Computed values

LDA gives LiCu3 (space group I4/mmm) (remark: doubtful: it includes the strain energy of another functional's geometry) a formation energy of -0.02 eV/atom.